First-principles data

Q: What does PBE0-D3(BJ) give for the gas-phase reaction FeCl3 → FeCl2 + Cl?
A: The Fe-Cl distance to the leaving ligand in the reactant is 2.123 Å, the total Wiberg-Mayer bond order to the leaving ligand is 0.77, the relaxed force constant of the bond that breaks is 254 N/m, the Bader charge on the leaving ligand in the reactant is -0.52 e and the electronic dissociation energy to unrelaxed fragments is 290 kJ/mol.